First-principles data

wurtzite gallium nitride, Fe substituting for Ga neighboring Li substituting for Ga, charge -1, spin 3, about Cs symmetry, nucleus: Ga with 4 N at 1.93 to 1.95 Å, 3.19 Å from the atom with the most spin, mean of 2 alike
functional: PBEsol on HSE06 geometries
remark: a state with opposed spins is lower; not HSE06's ground state; not a gapped ground state in this method; the isotropic part lacks core polarization
isotropic hf interaction constant a of ⁶⁹Ga: -3.54 MHz
dipolar hyperfine coupling T(⁶⁹Ga) (A∥ = A$_{iso}$ + 2T): 0.72 MHz